Simulation summary

Within transition-state theory on r2SCAN+rVV10, the reaction Zr(NMe2)4 → C8H23N4Zr* + H* (by C-H scission; Zr(NMe2)4 = tetrakis(dimethylamido)zirconium) at a full inhibitor layer of aniline (bound by aniline → C6H6N* + ½ H2; 2.0 per nm²) on bare W(110) surface (1.48 nm² cell, gas at 10 Pa) (remark: not checked against measurements; with estimated vibrations) is found to have a log10 of the back-reaction rate constant in s⁻¹ at 250 °C of 3.5 and a log10 of the reactive sticking probability at 250 °C of -5.3. Within transition-state theory on optB88-vdW//r2SCAN+rVV10, the reaction N-H* + Ru(EtCp)2 → N-Ru(EtCp)* + EtCpH (Ru(EtCp)2 = bis(ethylcyclopentadienyl)ruthenium) on amorphous Si3N4 with 4.3 NH2 and 4.3 NH per nm² (1.16 nm² cell, gas at 10 Pa) (remark: r2SCAN+rVV10 missed its lab check on sticking probabilities; a higher saddle may lie on the way; a lower path may exist; its edge-sharing tetrahedra may be unusually reactive; one patch of a glass that a learned potential made; the slab has a lower form) is found to have a log10 of the back-reaction rate constant in s⁻¹ at 250 °C of 9.0 and a log10 of the reactive sticking probability at 250 °C of -17.5. Within transition-state theory on r2SCAN+rVV10, the reaction MoCl5 → MoCl4* + Cl* at a full inhibitor layer of pyridine (bound by pyridine → C5H4N* + ½ H2; 4.5 per nm²) on clean TiN(100) (1.78 nm² cell, gas at 10 Pa) (remark: not checked against measurements; each molecule is taken to wait as the bound ion; from a constrained structure, not a true saddle; the top may be a constrained point on the way into the layer; with estimated vibrations) is found to have a log10 of the back-reaction rate constant in s⁻¹ at 400 °C of 5.1. The reaction O-H* + Ru(tmm)(CO)3 → O-Ru(CO)3(tmm·H)* (Ru(tmm)(CO)3 = tricarbonyl(trimethylenemethane)ruthenium) at a full inhibitor layer of butylphosphonic acid (bound by BuPO3H2 + OH* → PC4H10O3* + H2O; 3.3 per nm²), less one molecule per cell, on a-HfO2 (6.7 OH/nm²) (1.19 nm² cell, gas at 10 Pa) was studied in transition-state theory on rev-vdW-DF2//r2SCAN+rVV10 (remark: not checked against measurements; a product has no bond to the surface, and might desorb; from a constrained structure, not a true saddle; one patch of a glass that a learned potential made; the true top may be higher; with estimated vibrations), where its log10 of the back-reaction rate constant in s⁻¹ at 250 °C equals 5.5.